Computed values

VMoF6(10-10) (space group R-3), 4.5 Å thick by HISS -> CBM depth below vacuum 5.16 eV
Sc3Pd2Al2Ga2 (space group Pm) by r2SCAN -> average nearest-neighbor distance around Al (CN = 4) 2.590 Å